First-principles data

crystal	space group	system	functional	substitutional energy [eV]
cubic ZrZn3	Pm-3m	Ta_{Zr} center, 1 in 8	r2SCAN meta-GGA	0.77